First-principles data

InGaZnO4 (amorphous, quench rate = 270 K/ps), O atom (bonded to 1 In and 2 Ga; 2.90 Å from the defect) at interstitial H (charge -1; as H on metal; nearest metals Ga at 1.6 Å, Zn at 2.3 Å, Zn at 2.5 Å, In at 3.1 Å and Ga at 3.1 Å) by r2SCAN (remark: not checked against measurements; a learned potential made the glass; usually not the lowest form at this charge; without the cell's charged background, about 0.2 eV higher per unit of positive charge; with the core hole its sign may differ) → initial-state O 1s core-level binding energy shift relative to the O average in the defect-free film -0.34 eV, initial-state O 1s core-level shift (CLS) from the same atom's binding energy in the pristine structure -0.11 eV